DFT results

crystal	symmetry	theory	computed VBM–CBM gap [eV]
BeZn2SeTeS	Cm	DSH	2.80
CaGa2O4	Fd-3m	r2SCAN meta-GGA	3.40